Simulation summary

Ta2NbN3 (space group P3, No. 143) | MS2 (remark: doubtful: it includes the strain energy of another functional's geometry) | enthalpy of formation: -1.21 eV per atom
TaNb6C7 (space group R-3m, No. 166), +3% uniaxial strain along [11-20] | PBE | mean atomic volume: 11.4 Å³/atom
GaB2N3 (space group Imm2), +1.6% biaxial strain in the (001) plane, other dimensions held | PBEsol | E(ε) − E(0): 7.746 meV/atom | mean in-plane stress σ∥ (positive = tensile): 10.54 GPa
TaNbN2 (space group Cm, No. 8), +2.4% uniaxial strain along [001] | LDA (remark: doubtful) | E(ε) − E(0): 8.485 meV/atom
h-boron nitride, -0.8% uniaxial strain along [11-20] | rev-vdW-DF2 (remark: doubtful: the cell may not be fully relaxed) | frequency of the lowest Γ-point optical mode (negative values denote imaginary frequencies): 34.66 cm⁻¹
TiSiC2 (space group P3m1, No. 156) | LAK (remark: doubtful: it includes the strain energy of another functional's geometry) | enthalpy of formation: -0.23 eV per atom
In2SeS (space group P-6m2, No. 187) | PET-OMAD-S+D3(BJ) (machine-learned potential) | B0: 37 GPa
NbSSe, sheet, -0.75% biaxial strain in its plane | PBE | mean density of states in a window of roughly ±0.2 eV centred on EF: 0.913 states/eV per atom | E(ε) − E(0): 1.952 meV/atom | avg. in-plane σ2D (tension > 0): -1.022 N/m
gallium(II) selenide, nanosheet | PBEsol+D3 | IP: 5.88 eV
FeNiO2 (space group C2/m), -0.5% uniaxial strain along [010] | PBEsol | largest local magnetic moment (spin contribution): 3.301 μB | E(ε) − E(0): 0.041 meV/atom | uniaxial stress (+ tensile, − compressive): -0.620 GPa
Sr2MgWO6 (space group I4/m), at 5 GPa | PET-MAD-S 1.6 (machine-learned potential) | mean atomic volume: 12.0 Å³/atom
Ta6HfSiC4 (space group P-6m2, No. 187) | MACE-MPA-0 (machine-learned potential) | elastic tensor component C44: 60.13 GPa
ThCu2Si2 (space group P4/nmm, No. 129) | PET-MAD-S 1.6 (machine-learned potential) | mean atomic volume: 16.5 Å³/atom
InGaSSe (space group P-6m2, No. 187), at 6 GPa | r2SCAN+rVV10 | calculated VBM–CBM gap: 1.05 eV
Sc2GaAlO6 (space group Cm, No. 8), -3% uniaxial strain along [010], other dimensions held | r2SCAN | average nearest-neighbour interatomic distance: 1.904 Å | shortest bond length from Sc to its first coordination sphere: 1.946 Å | distance from Sc to its farthest first-shell neighbor: 2.215 Å
Pb2SSe, nanosheet | PBE | frequency of the lowest Γ-point optical mode (negative values denote imaginary frequencies): 26.25 cm⁻¹
Ta2NbCN2 (space group Imm2, No. 44), -1% biaxial strain in the (001) plane | PBE | a: 5.812 Å | b: 9.139 Å | c: 5.262 Å | volumetric mass density: 11.76 g cm⁻³ | average nearest-neighbour interatomic distance: 2.093 Å | shortest bond length from C to its first coordination sphere: 2.088 Å
WMoTe4 (space group P-6m2, No. 187) | PBE+D3(BJ) (remark: doubtful) | static dielectric constant κ: 18.6
LiAl3 (space group P63/mmc, No. 194), on the lattice of LiZn3 | optB86b-vdW (remark: doubtful) | mean density of states in a window of roughly ±0.2 eV centred on EF: 0.337 states/eV per atom
WCr3O12 (space group Pm, No. 6) | rVV10 | a: 4.115 Å | b: 3.524 Å | c: 13.44 Å | volumetric mass density: 4.530 g cm⁻³ | average nearest-neighbour interatomic distance: 1.689 Å | conventional unit cell angle β: 90.25 °
CdHgI4 (space group P-4m2, No. 115) | r2SCAN+rVV10 | calculated VBM–CBM gap: 1.80 eV
PbGe (space group F-43m) | PBEsol | volumetric mass density: 7.397 g cm⁻³ | average nearest-neighbour interatomic distance: 2.732 Å | a: 6.310 Å | minimum nearest-neighbour distance for Pb: 2.732 Å
GaSBr, nanosheet | HSE06 | calculated direct band gap: 2.499 eV
Ni2AuIn3 (space group Cmmm) | PET-OMat-S (machine-learned potential) | frequency of the lowest Γ-point optical mode (negative values denote imaginary frequencies): 56.65 cm⁻¹